DFT results

formula, space group, theory, remark, result
monoclinic BiIn2Ag2, Cm, LDA, doubtful: it relaxed to a cell whose proportions differ from the given one's by over 8%, formation energy 0.09 eV atom⁻¹
monoclinic PdIrTi2Si4, Pm, PET-OMat-S (machine-learned potential), -, lowest ω_opt(Γ) (< 0 if imaginary) 72.44 cm⁻¹
trigonal Al3GaSc2N6, P3m1, PBE, -, calculated band gap 1.05 eV
orthorhombic Cu3InO2, Pmma, SevenNet-l3i5 (machine-learned potential), -, atomic volume 15.3 Å³ per atom